Calculated properties

Calculations on Mg replacing Si at the (113) twin boundary of C54-type TiSi2 (2.79 solute atoms per nm², with a the shortest axis and c the longest) with DFT-r2SCAN yield a min. Mg-Si interatomic distance, d_min of 2.75 Å, a min. Mg-Ti interatomic distance, d_min of 2.84 Å, a Bader charge q_B of the Mg impurity of 1.55 e and a segregation-induced normal expansion of the grain boundary, relative to the undecorated boundary of 0.11 Å.